When Mg_Si at the CoSi2(111) (Si-terminated)/TaN(0001) (WC-type, Ta-terminated) coincidence interface (one solute atom per 0.86 nm², matched at 7:12 surface cells, rotated by 10.9°, TaN strained by -2.2% and -2.2%) is calculated with RPBE (remark: not checked against measurements; an idealized interface, with no sites tried inside the TaN), the energy change on moving the solute from a substitutional site in bulk CoSi2 to the most stable segregation site is -0.83 eV.
When Mn incorporated on the Si sublattice at the CoSi2/3C-SiC coincidence interface (both crystals (111)-oriented and Si-terminated) (one solute atom per 1.10 nm², matched at 9:13 surface cells, rotated by 13.9°, SiC strained by 1.5% and 1.5%) is calculated with DFT-PBEsol (remark: not checked against measurements; an idealized interface, with no sites tried inside the SiC), the energy change on moving the solute from a substitutional site in bulk CoSi2 to the most stable segregation site is -0.30 eV.